First-principles data

compound & space group & system & functional & remark & surface energy [J/m2] \\
\hline
Hf6CN5 & Cmmm & (010) surface, 20.4 Å film & GGA-PBEsol & - & 1.54 \\
ScGe & No. 62 & (001) surface, 8.1 Å film & PET-MAD-S 1.6 (machine-learned potential) & - & 1.64 \\
BiAlTe3 & P21/m & (010) surface, 16.6 Å film & MS0 & doubtful: it includes the strain energy of another functional's geometry & 0.14 \\
KPbF2Br & Cmcm & (100) surface, 5.9 Å film & r²SCAN & - & 0.34 \\
K2NaScF6 & I4/m & (100) surface, 8.9 Å film & GGA-PBEsol & - & 0.58 \\
Au5Ta & No. 12 & (100) surface, 17.9 Å film & r²SCAN & - & 1.00 \\
ordered ZnS0.5Te0.5 & No. 160 & (11-20) surface, 8.1 Å film & LDA & doubtful: it includes the strain energy of another functional's geometry & 0.36 \\
AuLiS2 & No. 12 & (100) surface, 13.4 Å film & BLYP & doubtful: it includes the strain energy of another functional's geometry & 0.03 \\
BaCa2Mg2Sn2 & R-3m & (10-11) surface, 8.7 Å film & r²SCAN & - & 0.80 \\
GdRu2B2 & Fddd & (010) surface, 8.9 Å film & LDA+U & doubtful: it includes the strain energy of another functional's geometry & 2.37 \\
Pd4Au5 & I4/mmm & (100) surface, 12.8 Å film & SevenNet-l3i5 (machine-learned potential) & - & 1.39 \\
AlAgCo2 & No. 156 & (11-20) surface, 6.7 Å film & HSE & doubtful: it includes the strain energy of another functional's geometry & 1.34 \\